Calculated properties

La8InGa7O24 (space group P-1) / HSE06 hybrid DFT / density: 7.20 g cm⁻³ / energy above the convex hull of competing phases: 36 meV per atom
TiSn2 (space group No. 70) / r2SCAN meta-GGA / magnetic moment per atom: 0.00 μB per atom
Ba2CaO3 (space group No. 164) / PBE0 / calculated band gap: 4.40 eV
ScWB4 (space group Immm), (102) surface / r2SCAN meta-GGA / E_vac − E_F: 4.13 eV